Within DFT-PBEsol, ideal β-cristobalite silicon(IV) oxide (uniaxial strain ∥ [001]: +3.6%) is found to have a strain energy of 5.703 meV atom⁻¹ and a tension-positive uniaxial stress of 3.173 GPa.

ordered Zr0.5Ti0.5O2 (#65) (uniaxial strain ∥ [001]: -0.75%) was studied in PET-MAD-S 1.6+D3(BJ) (machine-learned potential), where its strain energy equals 0.806 meV atom⁻¹ and its tension-positive uniaxial stress equals -2.878 GPa.

InGaSeTe (#160) (+3% (0001) biaxial strain, out-of-plane dimension fixed) was studied in PET-OMAD-S+D3(BJ) (machine-learned potential), where its strain energy equals 14.49 meV atom⁻¹ and its average in-plane stress (tensile positive) equals 2.586 GPa.

SrTiO3 (strontium titanium trioxide) (#127) (under biaxial strain of -0.8% in the (110) plane) was studied in DFT-PBEsol, where its strain energy equals 2.059 meV atom⁻¹ and its average in-plane stress (tensile positive) equals -3.259 GPa.

CaMgRb2F6 (#225) (uniaxial strain ∥ [001]: +0.5%) was studied in PET-OMat-S (machine-learned potential), where its strain energy equals 0.106 meV atom⁻¹ and its tension-positive uniaxial stress equals 0.434 GPa.

chalcopyrite MgSiN2 (I-42d) (+2% uniaxial strain along [110]) was studied in DFT-PBEsol, where its strain energy equals 2.249 meV atom⁻¹ and its tension-positive uniaxial stress equals 3.493 GPa.

ordered GaP0.5As0.5 (#35) (uniaxial strain ∥ [100]: -1%) was studied in GFN1-xTB (tight binding), where its strain energy equals 0.673 meV atom⁻¹ and its tension-positive uniaxial stress equals -0.942 GPa.

ordered In0.5Ga0.5P (#156) (ε = +2% along [0001], all other strain components zero) was studied in PBEsol+D3(BJ), where its strain energy equals 4.473 meV atom⁻¹ and its tension-positive uniaxial stress equals 3.195 GPa.